slab model of the tetragonal ZrO<sub>2</sub> (100) surface (P42/nmc, free-standing, 8 cation layers), orientation given for a 3.6 × 3.6 × 5.2 Å bulk cell, top and bottom each with 1 × (O exchanged for 2 Cl) per 37 Å² by one-shot HSE06 on r²SCAN+rVV10 orbitals and geometries (remark: not checked against measurements; the k-mesh can miss a band edge) => depth of the bulk conduction band minimum below the mean vacuum level of the two faces 3.93 eV